Simulation summary

crystal & symmetry & case & method & cell volume per atom [A^3/atom] \\
\hline
Li2PtPdZn4 intermetallic & R-3m & -2% uniaxial strain along [11-20] & MACE-MPA-0 (machine-learned potential) & 14 \\